Compound  Symmetry  Case  Method  Remark  Result
COOH adsorbed on the Ru (0001) facet  -  -  r2SCAN+rVV10//rev-vdW-DF2  the same calculation in rev-vdW-DF2 missed its lab check  formation energy (against H2O(g), CH4(g) and H2(g)) 1.11 eV
Si-terminated MnP-type RhSi(011) with one Si atom replaced by Zn at a depth of 1.4 Å  -  shortest axis b, longest axis c  rev-vdW-DF2  this method missed its lab check on pure metals  substitution energy (Zn taken from solid Zn, Si returned to solid Si) 1.55 eV; segregation energy (from the like site 4.2 Å deep, negative if this site is favored) 0.05 eV
clean (001) surface of germanium with 2×1 periodicity  -  reaction SiH2(g) → SiH2* (addition to dangling bonds; the Si atom bridges the two sites) at the two atoms of one dimer (bare Ge and bare Ge), surface cell area 2.56 nm²  r2SCAN+rVV10  -  length of the new Si-Ge bond in the product (shorter of two) 2.36 Å; length of the new Si-Ge bond in the product (longer of two) 2.37 Å
SiC (carborundum)  No. 186  lattice C atom given an initial recoil energy, 4H, [-0.03 -0.97 1 0.8] PKA from one of the symmetry-inequivalent sites, CN = 4 (Si), 192-atom box, 0 K, E$_{PKA}$ = 22.6 eV, 57° off a NN direction, impact parameter b = 1.6 Å for Si at 4.1 Å downrange, single run  DFT (r2SCAN)  not checked against measurements  potential energy over the perfect crystal's (at the trajectory's highest frame) 19.57 eV
monoclinic (P21/c) HfO2 with Ta on 3.12% of the cation sites and N on 1.56% of the anion sites  -  stress-free, one quasi-random Hf31TaO63N cell  DFT (r2SCAN)  not checked against measurements  energy relative to the polar Pca21 phase -65.6 meV per formula unit
SiH$_2$Br surface species on an WSi$_2$(112) slab (tetragonal, Si-terminated)  -  -  optB88-vdW//rev-vdW-DF2  the same calculation in rev-vdW-DF2 missed its lab check  formation energy (against SiH4(g), HBr(g) and H2(g)) -1.80 eV
HfH on the Hf/N-terminated (100) surface of HfN  -  -  optB88-vdW//rev-vdW-DF2  the same calculation in rev-vdW-DF2 missed its lab check  formation energy (against Hf(s) and H2(g)) 1.11 eV
step in which adsorbed CH$_3$CCHC(CH)O and adsorbed O react to give adsorbed CH$_3$CCHC(C)O and adsorbed OH on Mo(321)  -  -  r2SCAN+rVV10//rev-vdW-DF2  the same calculation in rev-vdW-DF2 missed its lab check  activation barrier from the separately adsorbed reactants 1.21 eV
unimolecular decomposition of the free AsCl$_2$ cation to Cl + AsCl⁺  -  -  ωB97M-V//ωB97X-D3(BJ)  not checked against measurements  dissociation energy at 0 K 3.44 eV
AlH(CH$_3$)Cl(ads) → Al(CH$_3$)Cl(ads) + H(ads) on IrAl(110) with mixed Al/Ir termination  -  -  optB88-vdW//rev-vdW-DF2  the same calculation in rev-vdW-DF2 missed its lab check; no saddle was found on the path  energy of the proposed path's top relative to the gas-phase reactant -2.74 eV
diamond cubic Si  Fd-3m  Au on Si's site next to interstitial H, charge -1, spin 1/2, about C1 symmetry, nucleus: Si with 3 Si at 2.32 to 2.35 Å, 1 Au at 2.45 Å and 1 H at 2.62 Å, with the most spin  r2SCAN on HSE06 geometries  -  net spin on the atom (in its Voronoi cell) 0.205 electrons
Re(0001) with 5.7 Cl per nm² on its terrace  -  etch step *ReCl2 + *Cl → ReCl3(g) (the Re is an adatom, and takes Cl from the terrace), 1.05 nm² cell  rev-vdW-DF2//r2SCAN+rVV10  not checked against measurements  activation barrier 0.92 eV; reverse barrier (from the adsorbed products) 0.31 eV
SiCl$_4$* → SiCl$_3$* + Cl* on the Si-terminated TaSi$_2$(10$\bar{1}$2) surface  -  -  harmonic transition-state theory on rev-vdW-DF2  this method missed its lab check on barriers  log10 of the forward rate constant in s⁻¹ (200 °C) 7.1; log10 of the forward rate constant in s⁻¹ (300 °C) 8.0; log10 of the forward rate constant in s⁻¹ (400 °C) 8.6; log10 of the backward rate constant in s⁻¹ (300 °C, per site at unit coverages) -1.1; log10 of the reaction probability per collision from the gas (300 °C) -4.5
β-Si$_3$N$_4$(0001) with surface densities of 6.0 NH$_2$/nm² and 6.0 NH/nm²  -  etch step (*N)2(*NH)Si(NH2) + H2O(g) → (*N)2(*NH)Si(OH) + NH3(g) (H2O replacing NH2), surface unit cell of 1.50 nm²  HSE06-D3(BJ)//r2SCAN+rVV10  not checked against measurements  adsorption energy before reaction (negative if bound) -0.41 eV; reaction energy (from the separated reactants to the separated products) -0.67 eV; reaction energy (from the separated reactants to the adsorbed products, before desorption) -0.92 eV; desorption energy of the gaseous product 0.25 eV
single Pt atom on freestanding 1T-SnS$_2$ monolayer with two S vacancies at nearest sites on opposite faces  -  -  r2SCAN+rVV10  this method missed its lab check  binding energy (at its deepest site, against the free atom, positive if bound) 6.61 eV; energy relative to the free atom (at the transition state for passing through) -4.73 eV; energy relative to bulk Pt (at its deepest site) -0.50 eV; energy relative to bulk Pt (at the transition state for passing through) 1.38 eV; energy relative to an adatom on the pristine sheet (at its deepest site) -1.64 eV; energy relative to an adatom on the pristine sheet (at the transition state for passing through) 0.24 eV
dissociative (e,2e) ionization of gas-phase ScCl$_3$(PH$_3$) to PH$_3$⁺ and neutral ScCl$_3$  -  -  ωB97M-V//ωB97X-D3(BJ)  not checked against measurements  thermochemical threshold energy at 0 K 10.71 eV
sapphire (aluminium oxide)  -  $\mathrm{Zn_{i}}$  DFT (r2SCAN)  -  Bader charge of the Zn atom (defect charge +2) 1.26 e; Bader charge of the Zn atom (defect charge 0) 0.07 e; Bader charge of the Zn atom (defect charge -2) -1.20 e
I atom loss from gaseous NI$_2$ to form NI  -  -  PBE0-D3(BJ)//ωB97X-D3(BJ)  not checked against measurements  bond dissociation energy at 0 K 1.31 eV
gas-phase dissociative ionization e⁻ + BH(NHMe)2 → BH(NHMe)⁺ + NHMe + 2 e⁻  -  -  r2SCAN-D4//ωB97X-D3(BJ)  not checked against measurements  thermochemical threshold energy at 0 K 11.71 eV
tetragonal (P42/nmc) HfO2 with uncompensated vacancies on 3.12% of the O sites  -  clamped to the polar phase's (111) plane at +2% biaxial strain, in its own lowest orientation, Hf32O62 cell  r2SCAN+rVV10  the tetragonal cell is distorted, and is tetragonal only on average  volume per cation site 33.35 Å³; mean in-plane stress (positive if tensile) 2.0 GPa
rock-salt TiN  Fm-3m  Cu on Ti's site next to a vacancy of Ti, in the lowest form on its migration path  DFT (r2SCAN)  a rival form or path lies close; not checked against measurements  lowest principal value of the elastic dipole (positive if it expands the crystal) -8.0 eV; middle principal value of the elastic dipole (positive if it expands the crystal) -3.6 eV; highest principal value of the elastic dipole (positive if it expands the crystal) -3.6 eV
parallel bilayer of PtSe2 in AbC CaB stacking  -  site order: bottom to top, uppercase = anion  optB86b-vdW  not checked against measurements; sensitive to the choice of valence shells  energy relative to AbC AbC stacking 137.52 meV per unit cell; interlayer spacing between the facing atomic planes 3.678 Å
the gas-phase dissociative ionization e⁻ + SnCl4(NCMe) → SnCl4⁺ + MeCN + 2 e⁻  -  NCMe: acetonitrile  r2SCAN-D4//ωB97X-D3(BJ)  not checked against measurements  thermochemical threshold energy at 0 K 11.31 eV
amorphous InGaZnO4 (cooled at 3 K/ps)  -  O atom (bonded to 2 Ga and 1 Zn at 1.83 to 2.00 Å), defect-free, quenched sample 1  r2SCAN with semicore states  such values missed their lab check; a learned potential made the glass  quadrupole coupling C_Q of ¹⁷O 5.13 MHz
the aqueous conversion of [Ni(C3H5O3)(H2O)4]⁺ (octahedral, triplet, ligand bound by 1 alcohol OH and 1 carboxyl O, protonated at coordinated alcohol O) to [Ni(C3H5O3)(H2O)5]⁺ (octahedral, triplet, ligand bound by 1 carboxyl O, protonated at alcohol O)  -  balanced by liquid water; ligand, in any protonation state: L-lactate  LC-ωPBE-D3(BJ)/SMD//B3LYP-D4 with no outer waters  not checked against measurements  standard Gibbs energy change at 25 °C 13.4 kJ/mol
Al-doped HfO2/SiO2 on Si(001)  -  O atom (bonded to 2 Si at 1.62 to 1.65 Å with an angle of 140°; 3.3 Å from the defect's centre; 1.0 Å into the amorphous SiO2 from the Si/SiO2 interface at the channel's lower face) at a Si dangling bond (backed by three Si) (charge 0; spin moment 1 μB; 0.7 Å into the Si from the Si/SiO2 interface at the channel's lower face) in a stack  hybrid DFT (HSE06)  one small model of the interface  intrinsic-atomic-orbital (IAO) charge of O (ground state) -0.90 e
a free-standing (-101) film of 8 cation layers cut from monoclinic (P21/c) ZrO2  -  with 1 × (3 O replaced by 2 N) on each face per 35 Å² cell  r2SCAN+rVV10  not checked against measurements  surface energy (mean of both faces, relative to the crystal and free NH3 and H2O at 0 K) 3.76 J/m²; energy relative to the bulk monoclinic (P21/c) phase and free NH3 and H2O at 0 K 1037.1 meV per cation; energy change from the bare film (per 3 O replaced by 2 N, taking up NH3 and giving off H2O, negative if favorable) 4.644 eV; magnitude of the difference between its faces' vacuum levels 0.00 eV; change in ionisation energy from the bare film (from the bulk band edge, mean of both faces) 0.24 eV
hydroxylated anatase TiO$_2$(001) with 4.7 terminal OH/nm² after adsorption of 3.1 HCl/nm²  -  surface unit cell of 1.28 nm²  RPBE//r2SCAN+rVV10  -  shift of the vacuum level from the unmodified surface (against the potential deep in the slab) 0.22 eV
gallium zinc oxide (amorphous, 1 Ga per 2 Zn)  -  O atom (bonded to 2 Ga and 1 Zn; 3.49 Å from the defect) at an O vacancy (charge +2; the missing O was bonded to 4 Zn; nearest metals Zn at 2.2 Å, Zn at 2.6 Å, Zn at 3.0 Å, Ga at 3.1 Å and Zn at 3.2 Å)  HSE06 on r2SCAN geometries  such values missed their lab check; a learned potential made the glass; the sign means little, as η is near 1  quadrupole coupling C_Q of ¹⁷O -4.06 MHz
the reaction SiO* → O* + Si* on Mo/Si-terminated tetragonal MoSi2(110)  -  -  harmonic transition-state theory on optB88-vdW//rev-vdW-DF2  the same calculation in rev-vdW-DF2 missed its lab check on barriers  log10 of the forward rate constant in s⁻¹ (200 °C) 9.8; log10 of the forward rate constant in s⁻¹ (300 °C) 10.3; log10 of the forward rate constant in s⁻¹ (400 °C) 10.7; log10 of the backward rate constant in s⁻¹ (300 °C, per site at unit coverages) 6.2; log10 of the reaction probability per collision from the gas (300 °C) 0.0
polar orthorhombic (Pca21) Hf0.5Zr0.5O2 with Te on 12.5% of the cation sites  -  stress-free, one quasi-random Hf14Zr14Te4O64 cell, uniform polarization reversal with the polar and spacer layers swapping roles  r2SCAN+rVV10  not checked against measurements  energy of the reversed state relative to the start, with the dopants left in place 7.4 meV per formula unit; spontaneous polarization (half the charge switched along c) 44.1 μC/cm²
CoSi2  Fm-3m  fluorite-type structure, in compression along [110], other stresses relaxed  DFT-PBEsol  past the first instability in r2SCAN  true compressive stress (at 6% compressive strain) 7.87 GPa; true compressive stress (at 8% compressive strain) 9.35 GPa; true compressive stress (at 10% compressive strain) 10.3 GPa; true compressive stress (at 12% compressive strain) 11.4 GPa; true compressive stress (at 13% compressive strain) 11.8 GPa; true compressive stress (at 14% compressive strain) 13.0 GPa